{"compound": "C5Si4Ti", "space_group": "Imm2, No. 44", "system": "neutral V_C defect (next to 2 Si and 2 Ti), 50-atom simulation cell, with respect to the elemental phases", "method": "HSE06", "defect formation energy [eV]": 2.1}
{"compound": "AuF4Sr", "space_group": "I4/mcm, No. 140", "system": "neutral Au_Sr defect, 24-atom simulation cell, with respect to the elemental phases", "method": "PBEsol", "defect formation energy [eV]": 9.7}
{"compound": "N5TiZr4", "space_group": "I4/m, No. 87", "system": "neutral N_i defect, 30-atom simulation cell, with respect to the elemental phases", "method": "PBEsol", "defect formation energy [eV]": 2.5}
{"compound": "SnPt2S2Se4", "space_group": "P3m1", "system": "neutral Se vacancy (site 4 of 4), 36-atom cell, from the pure elements", "method": "optB88-vdW", "remark": "doubtful: it includes the strain energy of another functional's geometry", "defect formation energy [eV]": 1.8}
{"compound": "S7Ta2TeW2", "space_group": "P1, No. 1", "system": "neutral V_Ta defect (6-fold site), 24-atom simulation cell, with respect to the elemental phases", "method": "PET-OMAD-S (machine-learned potential)", "remark": "doubtful: it includes the strain energy of another functional's geometry", "defect formation energy [eV]": 6.9}
{"compound": "Mg5P8", "space_group": "C2/m", "system": "neutral Mg-on-P antisite (site 1 of 3), 26-atom cell, P-rich", "method": "rSCAN", "remark": "doubtful: it includes the strain energy of another functional's geometry", "defect formation energy [eV]": 4.5}
{"compound": "Mo3VSe3Te5", "space_group": "P3m1", "system": "neutral V-on-Mo antisite (site 2 of 3), 36-atom cell, from the pure elements", "method": "HSE06", "remark": "doubtful: it includes the strain energy of another functional's geometry", "defect formation energy [eV]": -0.2}
{"compound": "NiTa", "space_group": "P4/mmm, No. 123", "system": "neutral V_Ta defect, Ni-rich limit, 32-atom supercell", "method": "PET-OMat-S (machine-learned potential)", "defect formation energy [eV]": 1.5}
{"compound": "AsIn7Sb6", "space_group": "R3m, No. 160", "system": "neutral V_In defect (site 7 of 7), 42-atom simulation cell, with respect to the elemental phases", "method": "PBEsol", "defect formation energy [eV]": 2.4}
{"compound": "Al2GaNiRh2Ti3", "space_group": "Amm2, No. 38", "system": "neutral Ni_Ti defect (site 2 of 2), 27-atom simulation cell, with respect to the elemental phases", "method": "HSE06", "remark": "doubtful: it includes the strain energy of another functional's geometry", "defect formation energy [eV]": 2.1}
{"compound": "Sr2AuAl7", "space_group": "P4mm", "system": "neutral Sr interstitial, 40-atom cell, from the pure elements", "method": "HSE06", "remark": "doubtful: it includes the strain energy of another functional's geometry", "defect formation energy [eV]": 3.7}
{"compound": "Li2NaSb", "space_group": "Fm-3m, No. 225", "system": "neutral Li_Sb defect, 32-atom simulation cell, with respect to the elemental phases", "method": "MACE-MPA-0 (machine-learned potential)", "defect formation energy [eV]": 3.1}
{"compound": "BaAg2Al2", "space_group": "P4/nmm", "system": "neutral Al-on-Ag antisite (5-fold site), 30-atom cell, from the pure elements", "method": "MACE-MPA-0 (machine-learned potential)", "defect formation energy [eV]": -0.1}
{"compound": "IrNi4Pd3Si8", "space_group": "Cm, No. 8", "system": "neutral V_Pd defect (next to 2 Ni, 2 Pd and 6 Si), 32-atom simulation cell, with respect to the elemental phases", "method": "PET-MAD-S 1.6 (machine-learned potential)", "defect formation energy [eV]": 2.1}
{"compound": "BSeTa", "space_group": "R-3m, No. 166", "system": "neutral Ta_i defect, 24-atom simulation cell, with respect to the elemental phases", "method": "optB88-vdW", "remark": "doubtful: it includes the strain energy of another functional's geometry", "defect formation energy [eV]": 4.1}
{"compound": "LaScNiS3", "space_group": "P21/m", "system": "neutral S vacancy (6-fold site), 24-atom cell, from the pure elements", "method": "r2SCAN", "defect formation energy [eV]": 4.3}